Fe2PdMn6 (space group C2/m) (on the lattice of Fe2PdNi6) was studied in PBEsol (remark: doubtful), where its DOS within ~0.2 eV of EF equals 1.228 states/eV per atom, its DOS spin polarization near EF equals 2.20 % and its largest on-site spin moment equals 2.090 μ_B.
Within MACE-MPA-0 (machine-learned potential), Ga8N3As4Sb (space group P3m1) is found to have an arithmetic mean of the Voigt and Reuss shear moduli of 22.67 GPa, an E_Hill of 61.12 GPa, a c11 of 85.99 GPa, a c12 of 51.32 GPa, a c13 of 53.79 GPa and a c33 of 124.1 GPa.
Within PBEsol+D3(BJ), ordered Cs0.5Na0.5CdSb (space group P-3m1) (+3% uniaxial strain along [1-100]) is found to have a DOS within ~0.2 eV of EF of 0.088 states/eV per atom.
Within PET-OMat-S (machine-learned potential), ilmenite-type ZnSnO3 (+2.25% shear strain between [11-20] and [0001]) is found to have an energy difference ΔE with respect to the unstrained lattice of 0.348 meV atom⁻¹ and a σ_shear of 0.399 GPa.
In experiments on Ca2SnO4 (Pbam), the band gap is 5.05 eV. Ca2SnO4 (space group Pnma) was studied in sX-LDA, where its calculated energy band gap equals 3.82 eV.
Within HSE12s, Ti2TaMoRh2 (space group P4mm) (on the lattice of Ti2TaMoCu2) is found to have a DOS within ~0.2 eV of EF of 0.689 states/eV per atom.
Within HSE06, K8AgAuBr6 (space group Immm) is found to have a V/N of 38.4 A^3/atom.
FeRh2Ga (space group P4/mmm) was studied in PET-OMat-S (machine-learned potential), where its V/N equals 13.8 A^3/atom.
Within r²SCAN, Al3BAs3Sb (space group Amm2) (-2% uniaxial strain along [001]) is found to have a V/N of 21.7 A^3/atom.
Within mBEEF, Sn2Cd3Se4Te (space group Imm2) (remark: doubtful: it includes the strain energy of another functional's geometry) is found to have an E_f of -0.41 eV/atom.
Au3VSSe3 (space group R3m) was studied in PBEsol, where its E_f equals -0.24 eV/atom.
Within HSEsol, V2PdLi (space group P4/mmm) is found to have a calculated energy band gap of 0.00 eV.
Within PBEsol+U+SOC, MnGe4Te5 (space group I4) (remark: not the ground state) is found to have a largest on-site spin moment of 4.482 μ_B and a maximum magnitude of the site-projected orbital moment of 0.018 μ_B.
Hf2Mn (space group I4/mmm) (on the lattice of Ta2Mn) was studied in HSE06, where its K0 equals 213 GPa.
K2AgBr7 (space group I4/mmm) was studied in MS1, where its V/N equals 37.0 A^3/atom.
Within r²SCAN, AgNbN2 (space group R-3m) is found to have an E_f of -0.49 eV/atom.